First-principles data

1. Cu$_{2}$TcI$_{6}$ (#148): HSE06 hybrid DFT computed minimum vertical gap between the valence and conduction bands 1.23 eV